compound, space group, system, theory, remark, result, expt.
zinc-blende aluminum antimonide, -, "+3% (001) biaxial strain, out-of-plane dimension fixed", SCAN, -, hole effective mass (harmonic mean over directions) 0.158 mₑ; total energy per atom referenced to zero strain 19.63 meV atom⁻¹; mean biaxial stress (tension positive) 3.360 GPa, unstrained AlSb (F-43m): hole mass 0.4 m_e
wurtzite zinc selenide, P6₃mc, P = 2 GPa, DFT-LDA, -, hole effective mass (harmonic mean over directions) 0.283 mₑ, "ZnSe (phase not stated) at ambient pressure: hole mass 0.6 m_e (300 K, zincblende and wurtzite not distinguished)"
BaPbSn2O6, Amm2, -, PBEsol+U, -, hole effective mass (harmonic mean over directions) 1.530 mₑ, -
PbSnMoO₆ (lead tin molybdenum oxide), P312, -, r2SCAN meta-GGA, -, hole effective mass (harmonic mean over directions) 0.654 mₑ, -
Ga₆P₅As, P4̄m2, under uniaxial strain of -1% in the [100] direction, DFT (PBEsol), -, hole effective mass (harmonic mean over directions) 0.194 mₑ; total energy per atom referenced to zero strain 0.945 meV atom⁻¹; uniaxial stress σ (positive in tension) -1.363 GPa, -
ZrTi3O8, C222, -, rev-vdW-DF2, doubtful, hole effective mass (harmonic mean over directions) 2.559 mₑ, -
ZrS₂ (zirconium disulfide), Pca2₁, under uniaxial strain of -1.5% in the [100] direction, r2SCAN meta-GGA, -, hole effective mass (harmonic mean over directions) 0.465 mₑ; total energy per atom referenced to zero strain 2.226 meV atom⁻¹; uniaxial stress σ (positive in tension) -2.360 GPa, -
Ba3Pb3P4S16, C2/m, -, DFT (PBE), -, hole effective mass (harmonic mean over directions) 1.102 mₑ, -